{"compound": "α-cristobalite SiO2(101) with 4.9 single silanols per nm²", "system": "etch step (*O)3Si(OH) + HF(g) + HF(g) → (*O)2SiF(OH) + *OH + HF(g) (HF breaking the Si-O back bond, with a second HF as the proton's relay), 1.63 nm² cell", "method": "HSE06-D3(BJ)//r²SCAN+rVV10", "remark": "not checked against measurements", "coadsorption energy of the two molecules before reaction (negative = bound) [eV]": -1.28, "net reaction energy including product desorption, relative to the separated reactants [eV]": 0.07, "most favorable ΔEr among the sites examined, with reactants and products both at infinite separation [eV]": -0.34, "energy change from the separated reactants to the products as adsorbed, desorption not included [eV]": -0.49}